Simulation summary

WCu3As4 (Cm, no. 8)
functional: r2SCAN+rVV10
ρ: 8.46 g/cc
energy relative to competing phases: 44 meV/atom
cohesive energy: 4.12 eV atom⁻¹
D(E_F): 0.28 per eV per atom

Ti2Ni3Bi3 (Cm)
functional: r2SCAN+rVV10
ρ: 9.51 g/cc
energy relative to competing phases: 65 meV/atom
cohesive energy: 4.27 eV atom⁻¹
D(E_F): 0.54 per eV per atom

Ba2MgIrO6 (R-3m, no. 166)
functional: r2SCAN
ρ: 7.10 g/cc
energy relative to competing phases: 30 meV/atom
cohesive energy: 5.28 eV atom⁻¹

NiAu2As2 (P-3m1)
functional: r2SCAN+rVV10
ρ: 12.16 g/cc
energy relative to competing phases: 273 meV/atom
cohesive energy: 3.64 eV atom⁻¹
D(E_F): 0.42 per eV per atom